Simulation summary

monoclinic HfO₂, C on the O site adjacent to Lu on the Hf site, net charge +3, at the O lattice position having 3 Hf atoms 2.04 to 2.14 Å away / r²SCAN (remark: such values missed their lab check, which had only other elements) / initial-state chemical shift of the hafnium 4f binding energy for one atom 2.6 Å from the centre of the defect, referenced to the perfect lattice: 0.80 eV / initial-state chemical shift of the hafnium 4f binding energy for one atom 2.9 Å from the centre of the defect, referenced to the perfect lattice: 0.49 eV / initial-state chemical shift of the hafnium 4f binding energy for one atom 3.1 Å from the centre of the defect, referenced to the perfect lattice: 0.38 eV / initial-state chemical shift of the hafnium 4f binding energy for one atom 4.4 Å from the centre of the defect, referenced to the perfect lattice: 0.67 eV / initial-state chemical shift of the hafnium 4f binding energy for one atom 4.8 Å from the centre of the defect, referenced to the perfect lattice: 0.87 eV
HfZrO₄ in Pc, La on the Hf site adjacent to La on the Zr site, ferroelectric orthorhombic phase with alternating (001) planes of Hf and Zr, q = 0 / r²SCAN (remark: such values missed their lab check, which had only other elements; the frozen core may make Hf's shifts 10 to 20% too large) / initial-state chemical shift of the hafnium 4f binding energy for one atom 3.1 Å from the centre of the defect, referenced to the perfect lattice: -0.30 eV